## Si DB with three O nearest neighbours near the Si(001)/SiO2 interface (model #2), 2.6 Å into the amorphous SiO2 from interface 1, total charge 0, reaction: Si-H + H2S → Si-SH + H2
r²SCAN+rVV10 results
remark: one path at one site in one model; not checked against measurements
initial-state energy relative to the isolated neutral passivated site and gas-phase H2S: -0.36 eV
transition state (TS) energy with the non-interacting neutral passivated defect and H2S gas molecule as the reference: 2.15 eV
energy of the final state with respect to the neutral passivated site alone and a free H2S molecule: -0.11 eV